Calculated properties

DFT-r2SCAN gives Lu2Sn2O7 in Fd-3m a mass density of 8.50 g cm⁻³, a decomposition energy ΔEd (compound minus competing phases) of -18 meV per atom and a cohesive energy (E_coh) of 5.98 eV/atom.
DFT-r2SCAN predicts that BaScCu8 in R3m has a mass density of 6.48 g cm⁻³, a cohesive energy (E_coh) of 3.74 eV/atom and a N(EF) of 0.544 per eV per atom.
DFT-PBEsol predicts that CsCl-type MgRh in Pm-3m has a mass density of 7.21 g cm⁻³ and a N(EF) of 0.57 per eV per atom.
Experiment gives KMgF3 (Pm-3m) a density of 3.151 g/cm³ (perovskite, single crystal, 298 K, bulk density). DFT (LDA) gives perovskite KMgF3 in Pm-3m a mass density of 3.35 g cm⁻³.
When Ni21Sn2P6 (Fm-3m) is measured, the density is 7.996 g/cm³ (C6Cr23 type, single crystal, X-ray density). DFT-r2SCAN predicts that Ni21Sn2P6 in Fm-3m has a mass density of 8.25 g cm⁻³, a decomposition energy ΔEd (compound minus competing phases) of 6 meV per atom, a cohesive energy (E_coh) of 4.70 eV/atom and a N(EF) of 0.23 per eV per atom.
r²SCAN+rVV10 gives NaPaO3 in R-3 a mass density of 6.55 g cm⁻³, a decomposition energy ΔEd (compound minus competing phases) of 102 meV per atom and a cohesive energy (E_coh) of 6.56 eV/atom.
DFT-r2SCAN predicts that Th3RhIr2Sn3 in P-6 has a mass density of 12.52 g cm⁻³, a decomposition energy ΔEd (compound minus competing phases) of 10 meV per atom, a cohesive energy (E_coh) of 6.19 eV/atom and a N(EF) of 0.19 per eV per atom.
DFT-PBEsol predicts that LaRu2SiN in Cmcm has a mass density of 8.30 g cm⁻³ and a N(EF) of 0.45 per eV per atom.
DFT-r2SCAN predicts that YAcF6 in P-6 has a mass density of 5.61 g cm⁻³, a decomposition energy ΔEd (compound minus competing phases) of 78 meV per atom and a cohesive energy (E_coh) of 6.07 eV/atom.
r²SCAN+rVV10 predicts that LiPd2CuH2 in Cmmm has a mass density of 8.10 g cm⁻³, a decomposition energy ΔEd (compound minus competing phases) of 64 meV per atom, a cohesive energy (E_coh) of 3.46 eV/atom and a N(EF) of 0.14 per eV per atom.
r²SCAN+rVV10 gives WSeBr in P-1 a mass density of 8.40 g cm⁻³, a decomposition energy ΔEd (compound minus competing phases) of 96 meV per atom and a cohesive energy (E_coh) of 4.68 eV/atom.
As measured, LaCuS2 (P21/c) has a density of 5.3 g/cm³ (monoclinic, single crystal, X-ray density). DFT-r2SCAN gives LaCuS2 in P21/c a mass density of 5.34 g cm⁻³, a decomposition energy ΔEd (compound minus competing phases) of -36 meV per atom and a cohesive energy (E_coh) of 5.12 eV/atom.
DFT-r2SCAN gives DyNiPt3Al5 in P3m1 a mass density of 8.99 g cm⁻³, a decomposition energy ΔEd (compound minus competing phases) of 149 meV per atom and a N(EF) of 0.46 per eV per atom.
DFT-r2SCAN gives Be4P6N12Te in I-43m a mass density of 3.45 g cm⁻³, a decomposition energy ΔEd (compound minus competing phases) of 18 meV per atom and a cohesive energy (E_coh) of 4.99 eV/atom.
r²SCAN+rVV10 gives PbVO3Cl in Pnma a mass density of 6.08 g cm⁻³, a decomposition energy ΔEd (compound minus competing phases) of -15 meV per atom and a cohesive energy (E_coh) of 5.12 eV/atom.
As measured, Y2Ti2O7 (Fd-3m) has a density of 5.03 g/cm³ (pyrochlore, directly measured density). DFT-r2SCAN gives pyrochlore Y2Ti2O7 in Fd-3m a mass density of 4.98 g cm⁻³, a decomposition energy ΔEd (compound minus competing phases) of 9 meV per atom and a cohesive energy (E_coh) of 7.05 eV/atom.
r²SCAN+rVV10 gives La3Ni4Ge2Si2 in I4/mmm a mass density of 7.01 g cm⁻³, a decomposition energy ΔEd (compound minus competing phases) of 64 meV per atom, a cohesive energy (E_coh) of 5.28 eV/atom and a N(EF) of 0.90 per eV per atom.
DFT-r2SCAN gives Ca2ScPt5B2 in P4/mbm a mass density of 11.77 g cm⁻³, a decomposition energy ΔEd (compound minus competing phases) of 184 meV per atom, a cohesive energy (E_coh) of 5.69 eV/atom and a N(EF) of 0.38 per eV per atom.
r²SCAN+rVV10 gives Cs2PdAs2 in Cmcm a mass density of 5.23 g cm⁻³, a decomposition energy ΔEd (compound minus competing phases) of -74 meV per atom and a cohesive energy (E_coh) of 3.08 eV/atom.
DFT-r2SCAN predicts that BaHF in P42/mmc has a mass density of 4.31 g cm⁻³, a decomposition energy ΔEd (compound minus competing phases) of 22 meV per atom and a cohesive energy (E_coh) of 4.14 eV/atom.
r²SCAN+rVV10 predicts that Ba3MgSe2S3 in P63/mcm has a mass density of 4.84 g cm⁻³, a cohesive energy (E_coh) of 4.53 eV/atom and a N(EF) of 0.201 per eV per atom.
DFT-r2SCAN gives CsBaScGe2O7 in P-1 a mass density of 5.13 g cm⁻³ and a cohesive energy (E_coh) of 5.43 eV/atom.
DFT-PBEsol predicts that Sc5Sb3 in P4/nmm has a mass density of 5.34 g cm⁻³ and a N(EF) of 0.67 per eV per atom.
DFT-r2SCAN predicts that ZrNi2 in Fd-3m has a mass density of 8.39 g cm⁻³, a decomposition energy ΔEd (compound minus competing phases) of 56 meV per atom, a cohesive energy (E_coh) of 5.39 eV/atom and a N(EF) of 0.97 per eV per atom.
DFT-r2SCAN gives AlSi34BC34N2 in P3m1 a mass density of 3.22 g cm⁻³, a decomposition energy ΔEd (compound minus competing phases) of 44 meV per atom and a cohesive energy (E_coh) of 6.39 eV/atom.
r²SCAN+rVV10 predicts that ThCoSi3 in I4mm has a mass density of 7.69 g cm⁻³, a decomposition energy ΔEd (compound minus competing phases) of -23 meV per atom, a cohesive energy (E_coh) of 5.83 eV/atom and a N(EF) of 0.31 per eV per atom.
DFT-r2SCAN predicts that ZrCuAl5 in P4/mmm has a mass density of 4.14 g cm⁻³, a decomposition energy ΔEd (compound minus competing phases) of 90 meV per atom, a cohesive energy (E_coh) of 4.24 eV/atom and a N(EF) of 0.47 per eV per atom.
As measured, HgF2 (Fm-3m) has a cohesive energy of 2.25 eV per atom (heats of formation). DFT-r2SCAN gives HgF2 in Fm-3m a mass density of 9.28 g cm⁻³, a decomposition energy ΔEd (compound minus competing phases) of -220 meV per atom and a cohesive energy (E_coh) of 2.35 eV/atom.
DFT-r2SCAN predicts that Sm2Bi4O9 in P2 has a mass density of 8.15 g cm⁻³ and a decomposition energy ΔEd (compound minus competing phases) of 9 meV per atom.
DFT-r2SCAN gives CuZnS2 in I-42d a mass density of 4.36 g cm⁻³, a decomposition energy ΔEd (compound minus competing phases) of 66 meV per atom, a cohesive energy (E_coh) of 3.39 eV/atom and a N(EF) of 0.75 per eV per atom.
DFT-r2SCAN gives NiIr2Zn in I-4m2 a mass density of 16.17 g cm⁻³, a decomposition energy ΔEd (compound minus competing phases) of 58 meV per atom, a cohesive energy (E_coh) of 5.17 eV/atom and a N(EF) of 0.58 per eV per atom.
DFT-r2SCAN gives BiSbS3 in Pnma a mass density of 5.42 g cm⁻³, a decomposition energy ΔEd (compound minus competing phases) of 3 meV per atom and a cohesive energy (E_coh) of 3.10 eV/atom.